According to LDA, AgSbF6 (space group Fm-3m) (remark: doubtful: it includes the strain energy of another functional's geometry) has an E$_f$ of -2.05 eV per atom.
According to HSE06+D3(BJ), S2 Se1 Sn2 Te1 (space group Pm, no. 6) (remark: doubtful: it includes the strain energy of another functional's geometry) has an E$_f$ of -0.38 eV per atom.